Relaxed structures from a DFT study of Ge at the coincidence interface of Ir(111) with Ti-terminated TiN(111)

They can include metastable forms and reference structures, such as a clean host or a free molecule. Learned potentials proposed many of the starting structures, and made any amorphous part.

A slab (GeIr96N39Ti52, net moment 6.7 μB), relaxed in r2SCAN with the first 42 atoms held:
188
Lattice="10.8748 0 0 -5.4374 9.4178 0 0 0 33.45" pbc="T T F"
N 9.21 0.513 12.511
N 1.273 1.18 12.511
N 4.221 1.892 12.548
N 7.12 2.71 12.548
N -0.82 3.412 12.482
N 2.065 4.091 12.491
N 4.962 4.812 12.548
N -2.931 5.579 12.491
N -0.003 6.277 12.458
N 2.887 7.002 12.482
N 5.82 7.72 12.511
N -2.076 8.417 12.482
N 0.857 9.162 12.491
Ti 2.953 0.66 13.664
Ti 5.983 1.402 13.664
Ti 8.821 2.228 13.664
Ti 0.802 2.857 13.676
Ti 3.657 3.531 13.664
Ti 6.663 4.481 13.664
Ti -1.256 5.127 13.667
Ti 1.619 5.767 13.667
Ti 4.529 6.525 13.664
Ti -3.367 7.29 13.676
Ti -0.372 7.937 13.667
Ti 2.556 8.684 13.676
Ti 5.435 9.417 13.651
Ir -0.034 1.551 15.805
Ir -1.351 3.859 15.848
Ir -0.003 6.277 15.814
Ir 2.764 6.319 15.848
Ir 4.106 8.614 15.805
Ir -4.081 8.667 15.805
Ir -1.423 8.653 15.848
Ir 8.103 1.493 15.865
Ir 2.675 1.649 15.865
Ir 1.406 3.979 15.853
Ir -2.698 6.206 15.853
Ir 5.525 6.271 15.865
Ir 1.283 8.647 15.853
Ir 5.364 1.596 15.988
Ir 6.804 3.847 15.988
Ir 4.135 3.97 15.988
Ge 5.435 3.139 4.538
Ti 2.933 0.733 6.495
Ti 5.845 1.48 6.521
Ti 8.768 2.175 6.494
Ti 0.835 2.9 6.497
Ti 3.793 3.611 6.521
Ti 6.664 4.323 6.521
Ti -1.26 5.074 6.501
Ti 1.666 5.79 6.501
Ti 4.601 6.507 6.495
Ti -3.347 7.24 6.496
Ti -0.417 7.966 6.501
Ti 2.502 8.691 6.497
Ti 5.434 9.416 6.488
N 4.592 0.236 7.61
N 7.534 0.968 7.609
N -0.421 1.692 7.595
N 2.505 2.404 7.61
N 8.368 3.859 7.61
N 0.414 4.586 7.609
N 3.343 5.318 7.61
N 6.263 6.042 7.61
N -1.676 6.762 7.609
N 1.253 7.484 7.609
N 4.177 8.207 7.596
N -3.765 8.932 7.596
N 5.434 3.138 7.703
Ti 9.202 0.484 8.809
Ti 1.253 1.202 8.808
Ti 4.176 1.92 8.842
Ti 7.118 2.657 8.842
Ti -0.84 3.379 8.814
Ti 2.092 4.097 8.813
Ti 5.009 4.836 8.842
Ti -2.939 5.553 8.812
Ti -0.003 6.277 8.811
Ti 2.926 7.001 8.814
Ti 5.849 7.727 8.809
Ti -2.094 8.452 8.814
Ti 0.838 9.182 8.812
N 2.926 0.714 10.067
N 5.857 1.449 10.08
N 8.788 2.177 10.067
N 0.841 2.891 10.058
N 3.761 3.616 10.08
N 6.685 4.348 10.08
N -1.258 5.069 10.053
N 1.67 5.794 10.053
N 4.589 6.522 10.068
N -3.357 7.239 10.058
N -0.422 7.968 10.053
N 2.507 8.701 10.058
N 5.434 9.416 10.062
Ti 4.614 0.23 11.32
Ti 7.543 0.975 11.312
Ti -0.41 1.694 11.293
Ti 2.507 2.393 11.313
Ti 8.362 3.881 11.32
Ti 0.423 4.585 11.306
Ti 3.327 5.302 11.32
Ti 6.253 6.045 11.312
Ti -1.681 6.753 11.307
Ti 1.249 7.492 11.306
Ti 4.169 8.216 11.293
Ti -3.768 8.921 11.293
Ti 5.434 3.138 11.353
Ir 1.344 0.803 18.115
Ir 9.502 0.763 18.115
Ir 0.006 3.153 18.119
Ir -1.343 5.479 18.135
Ir 1.357 5.517 18.135
Ir -2.714 7.833 18.119
Ir -0.025 7.837 18.136
Ir 2.699 7.848 18.119
Ir 5.457 7.848 18.115
Ir 4.033 0.782 18.155
Ir 6.756 0.759 18.152
Ir 5.434 3.138 18.193
Ir 8.176 3.103 18.156
Ir 2.713 3.184 18.151
Ir 4.094 5.53 18.155
Ir 6.833 5.472 18.151
Ir 8.152 0 20.343
Ir -1.349 2.342 20.345
Ir 1.36 2.354 20.343
Ir 0.008 4.705 20.344
Ir -1.369 7.055 20.344
Ir 1.355 7.072 20.345
Ir 4.08 7.079 20.345
Ir 6.795 7.06 20.343
Ir -2.737 9.412 20.345
Ir 5.435 9.417 20.333
Ir 6.797 2.344 20.364
Ir 4.067 2.356 20.364
Ir -2.708 4.693 20.354
Ir 2.724 4.726 20.354
Ir 5.443 4.714 20.364
Ir -0.021 9.413 20.354
Ir -0.001 1.566 22.577
Ir 2.713 1.566 22.578
Ir 5.435 1.566 22.578
Ir 8.159 1.566 22.578
Ir -1.359 3.921 22.571
Ir 1.357 3.922 22.57
Ir 4.074 3.925 22.578
Ir 6.797 3.923 22.578
Ir -2.721 6.278 22.57
Ir -0.002 6.277 22.564
Ir 2.717 6.281 22.571
Ir 5.435 6.282 22.578
Ir -4.083 8.632 22.577
Ir -1.365 8.631 22.571
Ir 1.358 8.632 22.57
Ir 4.078 8.634 22.577
Ir 1.357 0.782 24.786
Ir 4.075 0.782 24.783
Ir 6.795 0.783 24.783
Ir 9.515 0.783 24.787
Ir 0 3.138 24.782
Ir 2.717 3.139 24.782
Ir 5.436 3.138 24.784
Ir 8.157 3.137 24.783
Ir -1.359 5.491 24.779
Ir 1.357 5.495 24.779
Ir 4.076 5.495 24.783
Ir 6.796 5.493 24.782
Ir -2.721 7.845 24.782
Ir -0.004 7.846 24.779
Ir 2.715 7.849 24.783
Ir 5.435 7.848 24.787
Ir 8.154 0.001 26.956
Ir -1.359 2.354 26.956
Ir 1.361 2.353 26.956
Ir 4.077 2.353 26.954
Ir 6.796 2.353 26.954
Ir 0.001 4.707 26.952
Ir 2.719 4.708 26.953
Ir 5.436 4.707 26.954
Ir 8.156 4.706 26.953
Ir -1.361 7.06 26.952
Ir 1.358 7.063 26.952
Ir 4.076 7.063 26.956
Ir 6.795 7.06 26.956
Ir -2.72 9.415 26.956
Ir -0.002 9.417 26.953
Ir 5.436 9.417 26.958

A slab (GeIr95N39Ti52, net moment 8.3 μB), relaxed in r2SCAN with the first 42 atoms held:
187
Lattice="10.8748 0 0 -5.4374 9.4178 0 0 0 33.45" pbc="T T F"
N 9.21 0.513 12.511
N 1.273 1.18 12.511
N 4.221 1.892 12.548
N 7.12 2.71 12.548
N -0.82 3.412 12.482
N 2.065 4.091 12.491
N 4.962 4.812 12.548
N -2.931 5.579 12.491
N -0.003 6.277 12.458
N 2.887 7.002 12.482
N 5.82 7.72 12.511
N -2.076 8.417 12.482
N 0.857 9.162 12.491
Ti 2.953 0.66 13.664
Ti 5.983 1.402 13.664
Ti 8.821 2.228 13.664
Ti 0.802 2.857 13.676
Ti 3.657 3.531 13.664
Ti 6.663 4.481 13.664
Ti -1.256 5.127 13.667
Ti 1.619 5.767 13.667
Ti 4.529 6.525 13.664
Ti -3.367 7.29 13.676
Ti -0.372 7.937 13.667
Ti 2.556 8.684 13.676
Ti 5.435 9.417 13.651
Ir -0.034 1.551 15.805
Ir -1.351 3.859 15.848
Ir -0.003 6.277 15.814
Ir 2.764 6.319 15.848
Ir 4.106 8.614 15.805
Ir -4.081 8.667 15.805
Ir -1.423 8.653 15.848
Ir 8.103 1.493 15.865
Ir 2.675 1.649 15.865
Ir 1.406 3.979 15.853
Ir -2.698 6.206 15.853
Ir 5.525 6.271 15.865
Ir 1.283 8.647 15.853
Ir 5.364 1.596 15.988
Ir 6.804 3.847 15.988
Ir 4.135 3.97 15.988
Ti 2.924 0.725 6.503
Ti 5.852 1.449 6.509
Ti 8.778 2.172 6.503
Ti 0.834 2.896 6.502
Ti 3.762 3.62 6.509
Ti 6.687 4.344 6.509
Ti -1.259 5.067 6.503
Ti 1.672 5.795 6.503
Ti 4.598 6.518 6.503
Ti -3.351 7.243 6.502
Ti -0.424 7.97 6.503
Ti 2.506 8.693 6.502
Ti 5.434 9.417 6.5
N 4.599 0.241 7.615
N 7.526 0.969 7.615
N -0.419 1.69 7.61
N 2.51 2.411 7.615
N 5.434 3.138 7.619
N 8.36 3.863 7.615
N 0.416 4.585 7.61
N 3.343 5.31 7.615
N 6.267 6.034 7.615
N -1.678 6.76 7.61
N 1.252 7.486 7.61
N 4.178 8.21 7.61
N -3.768 8.931 7.61
Ti 9.199 0.485 8.817
Ti 1.255 1.204 8.818
Ti 4.184 1.93 8.829
Ti 7.106 2.66 8.829
Ti -0.842 3.381 8.82
Ti 2.087 4.098 8.818
Ti 5.013 4.825 8.829
Ti -2.935 5.556 8.818
Ti -0.003 6.277 8.812
Ti 2.925 6.998 8.82
Ti 5.85 7.725 8.817
Ti -2.091 8.452 8.82
Ti 0.839 9.177 8.818
N 2.929 0.716 10.066
N 5.856 1.452 10.076
N 8.784 2.179 10.066
N 0.84 2.892 10.06
N 3.763 3.615 10.076
N 6.683 4.346 10.075
N -1.259 5.07 10.055
N 1.67 5.793 10.054
N 4.589 6.518 10.066
N -3.356 7.239 10.06
N -0.421 7.968 10.055
N 2.506 8.7 10.06
N 5.434 9.416 10.063
Ti 4.613 0.233 11.319
Ti 7.543 0.978 11.312
Ti -0.409 1.695 11.296
Ti 2.509 2.392 11.312
Ti 8.361 3.878 11.319
Ti 0.423 4.585 11.31
Ti 3.329 5.301 11.319
Ti 6.251 6.043 11.312
Ti -1.68 6.753 11.309
Ti 1.249 7.491 11.309
Ti 4.168 8.217 11.296
Ti -3.768 8.919 11.296
Ti 5.434 3.138 11.352
Ir 1.344 0.804 18.114
Ir 9.502 0.763 18.113
Ir 0.006 3.152 18.119
Ir -1.342 5.48 18.134
Ir 1.357 5.516 18.149
Ir 6.834 5.472 18.149
Ir -2.714 7.832 18.118
Ir -0.025 7.836 18.134
Ir 2.699 7.847 18.117
Ir 5.457 7.848 18.114
Ir 4.032 0.782 18.154
Ir 6.757 0.759 18.151
Ir 5.435 3.138 18.193
Ir 8.176 3.103 18.155
Ir 2.712 3.183 18.15
Ir 4.093 5.531 18.155
Ir 8.152 0.003 20.341
Ir 9.522 2.338 20.343
Ir 1.359 2.352 20.34
Ir -1.371 7.056 20.341
Ir 4.082 7.079 20.342
Ir 6.795 7.06 20.341
Ir -2.738 9.412 20.343
Ir 5.435 9.416 20.332
Ir 6.796 2.344 20.369
Ir 4.069 2.353 20.362
Ir 0.004 4.702 20.353
Ir 2.726 4.723 20.362
Ir 5.445 4.712 20.362
Ir 8.162 4.692 20.352
Ir 1.354 7.075 20.352
Ir -0.022 9.416 20.352
Ir -0.004 1.566 22.576
Ir 2.715 1.565 22.579
Ir 5.435 1.566 22.582
Ir 8.156 1.566 22.581
Ir -1.348 3.926 22.553
Ir 1.357 3.918 22.576
Ir 4.064 3.931 22.561
Ir 6.797 3.921 22.581
Ir -2.722 6.275 22.57
Ir -0.005 6.278 22.569
Ir 2.719 6.282 22.577
Ir 5.436 6.28 22.578
Ir -4.083 8.632 22.577
Ir -1.364 8.631 22.57
Ir 1.358 8.62 22.554
Ir 4.076 8.635 22.576
Ir 1.357 0.783 24.784
Ir 4.087 0.788 24.787
Ir 6.795 0.793 24.79
Ir 9.504 0.789 24.79
Ir -0.007 3.142 24.773
Ir 2.722 3.143 24.771
Ir 5.444 3.133 24.79
Ir 8.147 3.131 24.789
Ir -1.359 5.482 24.768
Ir 1.356 5.494 24.787
Ir 4.075 5.487 24.773
Ir 6.796 5.478 24.786
Ir -2.72 7.843 24.78
Ir 0.003 7.849 24.769
Ir 5.435 7.848 24.785
Ir 2.708 7.852 24.772
Ir -0.014 4.698 26.948
Ir 2.73 4.701 26.948
Ir 1.359 7.078 26.948
Ir 2.721 0 26.956
Ir -1.316 2.344 26.962
Ir 4.034 2.342 26.963
Ir 1.36 2.355 26.956
Ir -2.708 4.745 26.961
Ir 5.422 4.75 26.961
Ir -1.361 7.059 26.952
Ir 4.073 7.062 26.955
Ir 6.794 7.057 26.956
Ir -0.032 9.385 26.96
Ir 2.746 9.387 26.963
Ir 5.435 9.416 26.959
Ge 6.795 2.354 27.085
